Simulation summary

Formula  Symmetry  Case  Method  Remark  Result
nickel monosilicide  Pnma  interstitial B atom, energetically preferred site, B with 4 Si and 6 Ni neighbors  DFT (r2SCAN)  -  Bader charge on B -1.04 e; B Bader volume 8.9 Å^3
the hcp Ru(0001) / D022 Al3Hf(112) junction  -  listed from the bottom up, matched at 14:3 surface cells, strained by up to 2.9%, each crystal's close-packed rows turned from the last one's by 25°  DFT (r2SCAN)  this method missed its lab check; an idealized interface  work of adhesion between lower Ru and upper Al3Hf 4.07 J m-2
MnP-type palladium monosilicide  Pnma  monocrystalline with (110) top facet, current flow in the plane of that facet and normal to [001], zero surface specularity  r2SCAN + a Boltzmann size-effect model  not checked against measurements; its bulk resistivity comes from a calculation that missed its lab check  thin-film resistivity at 295 K and 5 nm thickness 26.3 μΩ cm; thin-film resistivity at 295 K and 10 nm thickness 19.7 μΩ cm; thin-film resistivity at 295 K and 20 nm thickness 16.3 μΩ cm
the reaction MoOCl3* → MoCl3* + O* on Si-terminated tetragonal MoSi2(112)  -  -  RPBE//rev-vdW-DF2  the saddle has no imaginary mode on a rigid slab; it probably has a faster way to split  E_TS − E_IS, with the adsorbed reactant as initial state 0.45 eV; transition-state level on the energy profile, with the gas-phase reactant as zero -0.97 eV
the reaction cyclo[CH2CH2CH2CH2CH2CH]* → cyclo[CH2CH2CH2CH2CHCH]* + H* on Si-terminated C54-TiSi2(111)  -  -  rev-vdW-DF2  this method missed its lab check  E_TS − E_IS, with the adsorbed reactant as initial state 1.37 eV
aqueous half-reaction [SnCl4(OH)2]²⁻ + 2 H⁺ + 2 e⁻ ⇌ [SnCl4]²⁻ + 2 H2O  -  -  ωB97M-V/SMD//B3LYP-D4 with no outer waters  this method missed its lab check; the method's mean absolute error on like measurements is 0.49 V  standard electrode potential vs SHE 0.28 V
surface reaction MoO(OH)_ads → MoO_ads + OH_ads over Mo(110)  -  -  harmonic transition-state theory on optB88-vdW//rev-vdW-DF2  the same calculation in rev-vdW-DF2 missed its lab check on barriers  decadic logarithm of the forward rate coefficient in s⁻¹ at 200 °C 7.8; decadic logarithm of the forward rate coefficient in s⁻¹ at 300 °C 8.7; decadic logarithm of the forward rate coefficient in s⁻¹ at 400 °C 9.4; log10 of the reverse rate constant in s⁻¹ at 300 °C, per site at unit coverages 10.1
2H-tungsten(IV) sulfide  P6_3/mmc  I on the S site  r2SCAN+rVV10  -  iodine Bader net charge at a total defect charge of +1 -0.08 e; iodine Bader net charge at a total defect charge of 0 -0.15 e
reaction 1/2 IrSi(s) + Ir(CH2CHCH2)3(g) → 1/2 Ir3Si(s) + 21/4 C(s) + 15/4 CH4(g)  -  -  r2SCAN+rVV10//rev-vdW-DF2  this method missed its lab check, putting depositions too far uphill  ZPE-uncorrected reaction energy (electronic energies only) -5.81 eV; Gibbs free energy change at 200 °C for gaseous reactants and products each at 1 bar -7.53 eV; Gibbs free energy change at 300 °C for gaseous reactants and products each at 1 bar -7.85 eV; Gibbs free energy change at 400 °C for gaseous reactants and products each at 1 bar -8.16 eV
amorphous SiO2 with 4.1 OH per nm²  -  C atom (in a molecule with no bond to the surface; bonded to 3 H and C) of intact adsorbed acetic acid, coverage 0.69 per nm²  r2SCAN on r2SCAN+rVV10 geometries  one small patch, and a learned potential made the glass; the surface is metastable, as it has a lower form  ground-state Bader charge of C 0.06 e; Bader charge of C with the core hole (hole charge included) -1.12 e; extra electrons in the adsorbate's Bader volumes with the core hole relative to the ground state (overestimate of charge transfer) 0.06
Zn-doped rutile TiO2 with 1 Zn replacing Ti and 1 O vacancy per 16 formula units  -  lowest-energy arrangement identified, zero stress, space group Cm (No. 8), axes of the ideal rutile cell with a ≤ b  DFT-PBEsol  not checked against measurements  length of lattice vector a 4.605 Å; cell parameter along the b axis 4.605 Å; unit-cell dimension c 2.949 Å; volume per formula unit 31.26 Å^3; greatest deviation of any interaxial angle from 90° 1.0 degrees
3C-SiC  F-43m  Ga on Si's site, charge -1, no free-carrier scattering, 1e20 defects/cm³  PBEsol (partly with r2SCAN force constants) + T-matrix and Boltzmann transport  the same calculation in r2SCAN missed its lab check on dopants that give free carriers; the defect's scattering is probably a little low; may not be converged in the phonon mesh  drop in κ_lat at room temperature 52 %; increase in thermal resistivity at room temperature 2.2 m K/kW
aqueous cleavage of the Si-O bond of SiH2(SiH3)-OH (a cluster model of silicon) by F⁻  -  with 3 extra explicit water molecules and 1 M etchant, via an associative route  DLPNO-CCSD(T)/CBS//B3LYP-D4 plus ωB97M-V/SMD solvation  this method missed its lab check; no saddle was found, so a constrained structure stands in for it  Gibbs free energy of the first transition state (Si-F bond formation) relative to the separated reactants at 25 °C 51.1 kJ/mol; ΔG_TS2 (Si-O breaking + H transfer, T = 25 °C, relative to the free reactants) 85.2 kJ/mol
unpassivated clean AlAs(110) surface  -  reaction Sb (adatom) + As (top layer) → Sb (top layer) + As (adatom) (incorporation of an adatom), A = 1.36 nm² per surface cell  r2SCAN+rVV10  -  mean adatom–host bond distance for antimony 2.95 Å; average bond length between Sb in the topmost layer and the host atoms 2.64 Å
VOF2(OH)(H2O)⁻ (aq)  -  distorted trigonal bipyramidal, doublet  ωB97M-V/SMD//B3LYP-D4 with no outer waters  -  lowest V–F bond order (Wiberg) 0.50; largest Wiberg index of any bond between vanadium and fluorine 0.51; WBI(V–O_oxo) 1.85; Wiberg bond order of the V–hydroxide bond 0.65; V–O(H2O) WBI 0.26
dimerized Ge(100)-(2×1) with one terminal Ge-H bond per dimer atom  -  etch step (*Ge)GeF3 + HCl(g) → *GeH + GeClF3(g) (HCl breaking the last Ge-Ge back bond; once the site has reacted with 2 HF), simulation cell of 1.28 nm²  rev-vdW-DF2//r2SCAN+rVV10  not checked against measurements; may include the relief of strain in an etched pit; other bonds change too  reaction energy from separated reactants to separated products 1.29 eV; reaction energy before product desorption (relative to isolated reactants) 0.93 eV